Computed values

With HSE, we obtain for thallium monofluoride (space group P2₁3) a calculated bandgap of 3.8 eV.
With GGA-PBEsol, we obtain for −0.5% strained Ge(111) with a mixed 2:1 CH₃/H termination a grafting energy of 0.304 eV per site.
With vdW-DF3-opt2, we obtain for La₂PI₂ (space group P-3m1) a formation energy from the elements of -1.6 eV atom⁻¹.
With r²SCAN, we obtain for Na₂BH₆N (space group Pmma) a formation energy from the elements of -0.4 eV atom⁻¹.
With r²SCAN, we obtain for Mg₄Pr₄H (space group P4/mmm) a formation energy from the elements of -0.2 eV atom⁻¹.
With r²SCAN, we obtain for an In₃La₄Te(211) slab (space group Pm-3m) (remark: perhaps lowered by a distortion) a surface energy of 0.7 J/m2.
With r2SCAN+rVV10, we obtain for TiLi₄S₄ (space group I222) a density ρ of 1.94 g/cm^3, a signed distance to the hull of all other phases (positive above) of 103 meV/atom and a crystal binding energy relative to isolated atoms of 4.08 eV atom⁻¹.
Calculations on MoWO₆ (space group P2₁) with r2SCAN+rVV10 yield a density ρ of 6.15 g/cm^3, a signed distance to the hull of all other phases (positive above) of 0 meV/atom and a crystal binding energy relative to isolated atoms of 6.15 eV atom⁻¹.